DFT results

r²SCAN+rVV10 gives monolayer ZrSe3 on NbSe2 a work per unit area to rigidly separate the interface of 0.289 J/m2, an out-of-plane spacing between the 2D layer and the electrode of 3.44 angstrom, a WF of the contact of 5.75 eV and a sheet-induced vacuum level shift of -0.226 eV.
r²SCAN+rVV10 with HSE06 band edges gives the Sc2Si2O7(111)/Mo(110) interface an n-type Schottky barrier of 2.03 eV.
r²SCAN+rVV10 predicts that P63/mmc AuSn(0001) on F-43m SiGe(110) has a shortest interfacial contact distance of 2.36 angstrom and an interface dipole Δ of -0.758 eV.
r²SCAN+rVV10 predicts that tetragonal HfO2(001) on top of InBO3(10-14) has an interfacial work of separation of 1.24 J/m2, a shortest interfacial contact distance of 2.07 angstrom and an interface dipole Δ of -0.0322 eV.
r²SCAN+rVV10 predicts that Fm-3m PbF2(110) on Fddd Ag2SeO4(011) has an interfacial work of separation of 0.540 J/m2, a shortest interfacial contact distance of 2.38 angstrom and an interface dipole Δ of -1.20 eV.
Experiment gives the interface of CdTe with CdS a valence band offset of 0.94 eV (in size) and a conduction band offset of 0.03 eV (CdTe's edge is the higher, approximate, actual solar-cell interface). r²SCAN+rVV10 with HSE06 band edges gives the cubic CdS(110)/CdTe(110) heterojunction a valence band offset ΔEv (positive if lower in CdTe) of -0.715 eV and a conduction band offset ΔEc (positive if lower in CdTe) of 0.103 eV.
r²SCAN+rVV10 predicts that P63/mmc TaS2(0001) on P63mc GaN(0001)B, fit 3 has a shortest interfacial contact distance of 2.59 angstrom and an interface dipole Δ of 0.790 eV.
GGA-PBEsol gives Ta8CoSi3 (space group P422) an atomic volume of 15.7 A^3/atom.
r²SCAN+rVV10 gives K3Sb(0001) on top of Ba4Ta2O9(0001) an interfacial work of separation of 1.03 J/m2, a shortest interfacial contact distance of 2.62 angstrom and an interface dipole Δ of 0.579 eV.
r²SCAN+rVV10 gives RuIn3(100) on top of Si2N2O(110) an interfacial work of separation of 1.67 J/m2, a shortest interfacial contact distance of 2.12 angstrom and an interface dipole Δ of -1.33 eV.
r²SCAN with HSE06 band edges gives the interface between Au3Pt and a-HfSiO4 (remark: a learned potential made the glass; doubtful) a p-type Schottky barrier of 3.57 eV.
r²SCAN+rVV10 gives PbF2(110) on top of tetragonal PbTiO3(100) an interfacial work of separation of 1.38 J/m2, a shortest interfacial contact distance of 1.94 angstrom and an interface dipole Δ of -0.153 eV.
r²SCAN+rVV10 predicts that PrCd(110) on top of BP(110) has a shortest interfacial contact distance of 2.50 angstrom and an interface dipole Δ of -1.98 eV.
r²SCAN+rVV10 predicts that NaMgF3(010) on top of CaTiO3(010) has an interfacial work of separation of 2.14 J/m2, a shortest interfacial contact distance of 1.97 angstrom and an interface dipole Δ of 0.602 eV.
r²SCAN+rVV10 predicts that Ni3N(10-11) on top of InN(10-10) has a shortest interfacial contact distance of 1.85 angstrom and an interface dipole Δ of -0.276 eV.
r²SCAN predicts that the magnesium zirconium oxide MgZr3O (space group No. 221) has an incompressibility of 123 GPa.
r²SCAN predicts that ζ-Fe2N-type W2C has a work of adhesion Wad on Ni(001) (r2SCAN) of 3.71 J/m2, a r2SCAN interface energy with Ni(001) of 1.67 J/m2 and a Wad/W_coh with Ni(001) (r2SCAN) of 0.72.
r²SCAN+rVV10 with HSE06 band edges gives the Zr(0001)/monolayer antimonene junction (remark: the sheet didn't stay whole; this method failed a lab check: a barrier's change between two contacts, against spectra) an n-type Schottky barrier of 0.973 eV and a p-type Schottky barrier of 0.497 eV.
r²SCAN+rVV10 with HSE06 band edges predicts that the ScAlO3(100)/SbI3(10-11) heterojunction has a valence band offset ΔEv (positive if lower in SbI3) of -2.19 eV and a conduction band offset ΔEc (positive if lower in SbI3) of 2.16 eV.
r²SCAN+rVV10 predicts that Fd-3m C(110) on Ia-3 Sc2O3(110) has a shortest interfacial contact distance of 1.44 angstrom.
r²SCAN+rVV10 gives intermetallic V2ReCo (space group No. 123) (partner: MgO(001)) a r2SCAN+rVV10 work of adhesion to MgO(001) of 2.60 J/m2 and a wetting ratio with the (001) surface of MgO calculated using r2SCAN with rVV10 nonlocal correlation of 0.40.
r²SCAN+rVV10 with HSE06 band edges gives FeCo(110) on a BaSnO3(100) substrate, fit 2 (remark: this method failed a lab check: a barrier's change between two metals on one substrate) an n-type Schottky barrier of -0.483 eV and a p-type Schottky barrier of 3.07 eV.
r²SCAN predicts that CdZn4Si2O8(O2) (space group No. 20) has an E_form of -1.90 eV/atom.
r²SCAN+rVV10 predicts that hexagonal C(0001) on top of LaSF(001) (remark: this method failed a lab check: work of separation) has an interfacial work of separation of 0.289 J/m2.